First-principles data

bare Pd(111) surface, surface Pd atom (bonded to 9 Pd, and to O of the adsorbate; 0.1 Å above the adsorbate-free surface's top heavy atom) beside intact adsorbed iPrOH, adsorbate coverage of 0.95 per nm²
functional: RPBE ΔSCF on r2SCAN+rVV10 geometries
BE(Pd 3d5/2) relative to the Fermi edge with single-line experimental calibration: 334.90 eV
E_B(Pd 3d5/2) − E_B(substrate Pd 3d5/2): -0.18 eV